Calculated properties

According to LAK on r2SCAN geometries, an O atom (bonded to 1 In and 2 Ga; 3.06 Å from the defect) at an O vacancy holding one H (charge +1; as H on metal; the missing O was bonded to 2 In and 1 Zn; nearest metals In at 1.9 Å, In at 2.0 Å, In at 3.2 Å, Zn at 3.4 Å and In at 3.4 Å) in low-density a-InGaZnO4 model with ρ = 5.53 g·cm⁻³ (remark: such values missed their lab check; a learned potential made the glass; includes a lasting rearrangement of the glass) has a ¹⁷O quadrupole coupling constant (C_Q) of 5.64 MHz.